DFT results

At the r²SCAN level, As1 B1 (F4̄3m) (in biaxial tension in (111), equal strains in the plane, free along its normal) shows a strain normal to the plane (at 24% biaxial strain) of -3.6 %.
According to r²SCAN, Al1 Ti1 (P4/mmm) (L10 structure, in biaxial tension in (100), equal strains in the plane, free along its normal) (remark: run without spin, though a magnetic state lies lower at the highest stress) has a strain normal to the plane (at 0.8% biaxial strain) of -0.8 %, a strain normal to the plane (at 2% biaxial strain) of -2.1 %, a strain normal to the plane (at 4% biaxial strain) of -4.4 %, a strain normal to the plane (at 6% biaxial strain) of -6.6 %, a strain normal to the plane (at 8% biaxial strain) of -9.0 % and a strain normal to the plane (at 9% biaxial strain) of -10.3 %.
At the r²SCAN level, Nb (Im3̄m) (in shear on (110) along [001], other stresses relaxed) shows a strain normal to the plane (at 1.4% shear strain) of -0.2 % and a strain normal to the plane (at 2.4% shear strain) of -0.5 %.
According to r²SCAN, Cd1 Te1 (F4̄3m) (in biaxial tension in (100), equal strains in the plane, free along its normal) has a strain normal to the plane (at 0.8% biaxial strain) of -1.1 %, a strain normal to the plane (at 2% biaxial strain) of -2.7 %, a strain normal to the plane (at 4% biaxial strain) of -5.6 %, a strain normal to the plane (at 6% biaxial strain) of -8.6 %, a strain normal to the plane (at 8% biaxial strain) of -11.8 % and a strain normal to the plane (at 10% biaxial strain) of -15.1 %.
At the r²SCAN level, Al1 As1 (F4̄3m) (in shear on (001) along [100], other stresses relaxed) shows a strain normal to the plane (at 21% shear strain) of 3.8 %, a strain normal to the plane (at 24.5% shear strain) of 4.7 %, a strain normal to the plane (at 28% shear strain) of 5.3 %, a strain normal to the plane (at 31.5% shear strain) of 5.9 %, a strain normal to the plane (at 35% shear strain) of 6.2 % and a strain normal to the plane (at 38.5% shear strain) of 11.1 %.